First-principles data

RPBE on rescaled rev-vdW-DF2 geometries predicts that substitutional Pd at a top-layer Si site of the Si-terminated IrSi(011) surface (axes b < a < c) (remark: the same calculation in rev-vdW-DF2 missed its lab check on pure metals; reference state: a whole plane shifted sideways, so it may depend on the slab's size) has an impurity segregation energy, E(this site) − E(same site type 4.5 Å deep) of -1.27 eV.
HSE06 on r2SCAN geometries (VASP) predicts that substitutional Mn on the Ga sublattice at an anti-phase boundary on (110) in GaAs [No. 216] (after sliding sideways from the ideal structure, charge -1) (remark: not checked against measurements; the reference site may not be converged) has a segregation energy at the site closest to the fault plane (negative = bound) of 0.521 eV and a ΔE_seg (most favorable site near the fault, negative = segregation favored) of -0.090 eV.
r2SCAN predicts that S vacancy at an intrinsic stacking fault on the (111) plane of ZnS [No. 216] (charge 0) (remark: not checked against measurements) has a segregation energy at the site closest to the fault plane (negative = bound) of -0.001 eV and a ΔE_seg (most favorable site near the fault, negative = segregation favored) of -0.007 eV.
BEEF-vdW on rescaled rev-vdW-DF2 geometries gives substitutional N at a top-layer Sc site of the Sc-terminated ScSi(010) surface (axes c < a < b, N relaxes off the site) (remark: the same calculation in rev-vdW-DF2 missed its lab check on pure metals; metastable, as the impurity lies lower away from the site; reference state: run without spin, though it may be magnetic; reference state: metastable, as the impurity lies lower away from the site) an impurity segregation energy, E(this site) − E(same site type 4.8 Å deep) of -1.44 eV.
r2SCAN (VASP) predicts that interstitial Cu at the (4,1) stacking fault on the (0001) plane of SiC [No. 186] (4H polytype, Zhdanov numbers counted towards the Si face, charge +1) (remark: not checked against measurements; uncertain by about 0.005 eV from the potential step across the fault) has a segregation energy at the lowest site near the fault centre, negative if bound, from the lower-energy side of the polar fault of 0.009 eV.